First-principles data

B19 IrW by DFT (LDA) → near-Fermi-level density of states (DOS, window half-width ≈ 0.2 eV) 0.627 states/eV per atom, avg. Fermi velocity vF 5.736 10⁵ m/s
orthorhombic CGeSi2 (space group Pmn2_1, #31), +2.4% [001]/[010] shear strain by PBE+D3(BJ) → near-Fermi-level density of states (DOS, window half-width ≈ 0.2 eV) 0.130 states/eV per atom
monoclinic Br3Cl3Cu2Rb2 (space group Cm, #8) by DFT (LDA) (remark: doubtful) → near-Fermi-level density of states (DOS, window half-width ≈ 0.2 eV) 0.653 states/eV per atom
tetragonal Ba2CdS6Te (space group I4/m, #87) by vdW-DF-cx → near-Fermi-level density of states (DOS, window half-width ≈ 0.2 eV) 0.183 states/eV per atom
rock-salt HfN (space group Fm-3m), +2.25% biaxial strain in the (001) plane by revPBE → near-Fermi-level density of states (DOS, window half-width ≈ 0.2 eV) 0.324 states/eV per atom, avg. Fermi velocity vF 10.19 10⁵ m/s
orthorhombic GeIrNiSi (space group Pmn2_1, #31) by DFT-r2SCAN → near-Fermi-level density of states (DOS, window half-width ≈ 0.2 eV) 0.159 states/eV per atom
MnFePd6 (space group P4/mmm), on the lattice of MnFeNi6 by WC → near-Fermi-level density of states (DOS, window half-width ≈ 0.2 eV) 0.663 states/eV per atom, spin polarization around the Fermi energy -0.30 %, maximum local spin moment 3.369 μB
L10 PtZn (space group P4/mmm, #123), -3.6% (001) biaxial strain, out-of-plane dimension fixed by DFT-PBEsol → near-Fermi-level density of states (DOS, window half-width ≈ 0.2 eV) 0.210 states/eV per atom, avg. Fermi velocity vF 12.12 10⁵ m/s, strain energy per atom 56.62 meV/atom, mean in-plane stress (negative in compression) -19.85 GPa